DFT results

When Te substituting for Cu in chalcopyrite CuGaS2 (I-42d) (1 in 8) is calculated with PBEsol, the total spin moment ms of the cell is 1 Bohr magnetons and the maximum atom-resolved spin moment is 0.179 Bohr magnetons. We ran PBEsol on a neutral N interstitial in Sc3InAl2N6 (Pmmm) (48-atom cell) and found that its total spin moment ms of the cell is 1 Bohr magnetons and its maximum atom-resolved spin moment is 0.175 Bohr magnetons. We ran PBEsol on the point defect As_Mo in scheelite-type SrMoO₄ (I4₁/a) (on 1 of 4 sublattice sites) and found that its total spin moment ms of the cell is 1 Bohr magnetons and its maximum atom-resolved spin moment is 0.155 Bohr magnetons. We ran PBEsol on a neutral F vacancy (site 3 of 4) in KSb4F13 (I-4) (36-atom cell) and found that its total spin moment ms of the cell is 1 Bohr magnetons and its maximum atom-resolved spin moment is 0.144 Bohr magnetons. We ran LDA on the point defect Br_O in rutile TiO₂ (P4₂/mnm) (doped with 12.5% bromine) (remark: doubtful) and found that its total spin moment ms of the cell is 0.049 Bohr magnetons and its maximum atom-resolved spin moment is 0.016 Bohr magnetons. We ran LDA+U on the point defect Co_Ni in rhombohedral Ca₄NiO₆ (R-3c) (on 1 of 4 sublattice sites) and found that its total spin moment ms of the cell is 1 Bohr magnetons and its maximum atom-resolved spin moment is 0.760 Bohr magnetons. When the point defect Se_Mg (6-fold site) in trigonal Mg₃Nb₆O₁₁ (P-3m1) (on 1 of 6 sublattice sites) is calculated with r2SCAN+rVV10, the total spin moment ms of the cell is 2 Bohr magnetons and the maximum atom-resolved spin moment is 0.119 Bohr magnetons. When the point defect As_In in trigonal InSb (P3m1) (on 1 of 18 sublattice sites) is calculated with PBEsol (remark: doubtful), the total spin moment ms of the cell is 0.211 Bohr magnetons and the maximum atom-resolved spin moment is 0.015 Bohr magnetons. We ran HSE06 on the point defect Ba_Na[0] (11-fold site) in rhombohedral Na₄BaAs₂ (R-3m) (28-atom host supercell) (remark: doubtful) and found that its total spin moment ms of the cell is 0.000 Bohr magnetons and its maximum atom-resolved spin moment is 0.000 Bohr magnetons. We ran mTASK on the point defect V_As[0] in monoclinic CaSnAs₂O₈ (C2/m) (48-atom host supercell) and found that its total spin moment ms of the cell is 1 Bohr magnetons and its maximum atom-resolved spin moment is 0.414 Bohr magnetons. We ran PBEsol on the point defect Ni_N in orthorhombic CN (Pnnm) (on 1 of 24 sublattice sites) and found that its total spin moment ms of the cell is 1 Bohr magnetons and its maximum atom-resolved spin moment is 0.239 Bohr magnetons. We ran PBEsol on the point defect Ta_Y (site 1 of 2) in cubic Y₂O₃ (on 1 of 16 sublattice sites) (remark: doubtful: the cell isn't fully relaxed) and found that its total spin moment ms of the cell is 0.593 Bohr magnetons and its maximum atom-resolved spin moment is 0.386 Bohr magnetons. We ran LDA on the point defect Zn_Sc[0] (4-fold site) in rhombohedral Sc₂ZnO₄ (R3m) (28-atom host supercell) and found that its total spin moment ms of the cell is 0.986 Bohr magnetons and its maximum atom-resolved spin moment is 0.117 Bohr magnetons. When Cd substituting for Na in NaBTiO4 (I-4) (1 in 5) is calculated with PBEsol, the total spin moment ms of the cell is 1 Bohr magnetons and the maximum atom-resolved spin moment is 0.270 Bohr magnetons. We ran HISS on the point defect Liᵢ[0] in trigonal SrCuTeO₆ (P312) (27-atom host supercell) and found that its total spin moment ms of the cell is 4 Bohr magnetons. We ran PBEsol on the point defect V_O[0] in double perovskite Ba₂UZnO₆ (40-atom host supercell) and found that its total spin moment ms of the cell is 2 Bohr magnetons.